Calculated properties

With Stillinger-Weber (force field), we obtain for HgZnSeTe (P3m1, no. 156) a min. optical phonon freq. at Γ (imag. as negative) of 22.48 cm⁻¹.

Calculations on Al2Ga3BP6 (Pmm2) with PET-MAD-S 1.6 (machine-learned potential) yield a formation energy from the elements of -0.47 eV/atom.

With r2SCAN, we obtain for In2Al2N3As (Pm) (-3% biaxial strain in the (001) plane) (remark: without LO-TO splitting) a top zone-centre optical mode of 687 cm⁻¹.

Calculations on Ga2AlP2Sb (I-4m2, no. 119) with HSE06 yield a calculated minimum direct energy gap of 1.316 eV.